Computed values

With r2SCAN shifted to the HSE06 gap, we obtain for Fr3BiF7 (space group Cm, No. 8) a refractive index at 589 nm (nearly perpendicular to the ab plane) of 1.59 and a refractive index at 589 nm (at 8° from a) of 1.62. With r2SCAN, we obtain for Ba12IrAu6 (space group R-3, No. 148) a quadrupole coupling size (Au) of 180 MHz and a highest NQR line (Au) of 98.8 MHz. With r2SCAN, we obtain for Ti3TaFe2 (space group P4/mmm, No. 123) a mean spins by Hirshfeld partitioning (Fe) of 1.01 μB. Calculations on La7AgMn8O23 (space group Pm, No. 6) with r2SCAN+U yield an electrons per atom (filled shells, Mn 3d) of 4.9, a band centre from the Fermi level (filled shells, Mn 3d) of -4.35 eV, an electrons per atom (filled shells, O 2p) of 4.9 and a band centre from the Fermi level (filled shells, O 2p) of -3.96 eV. With r2SCAN with HSE06 band edges, we obtain for the point defect V_{O} in cubic pyrochlore Ca2Nb2O7 (8a site at x = 0.12, y = 0.12, z = 0.12, growth conditions giving the lowest defect formation energy) (remark: further charges may be stable; The perfect crystal gains by a distortion that a defect or a carrier set off in another calculation, so it is probably unstable at 0 K, and these numbers are for the undistorted form) a formation energy with Fermi level at valence band top (charge +1) of -0.71 eV and a formation energy with Fermi level at valence band top (charge 0) of 1.64 eV. Calculations on BaFeAsO (space group P4/nmm, No. 129) with r2SCAN + SOC yield an orbital moments (spins along c, O) of 0.019 μB. Calculations on the point defect V_{As} in AlAs (under the most favorable growth conditions for the defect) with r2SCAN with HSE06 band edges yield a formation energy with Fermi level at valence band top (charge +2) of 1.75 eV, a formation energy with Fermi level at valence band top (charge +1) of 2.00 eV, a formation energy with Fermi level at valence band top (charge -1) of 4.71 eV, a formation energy with Fermi level at valence band top (charge -2) of 6.89 eV and a formation energy with Fermi level at valence band top (charge -3) of 9.07 eV. With r2SCAN, we obtain for Ca8PtN4 (space group F-43m) a hole polaron mass of 0.56 m_e.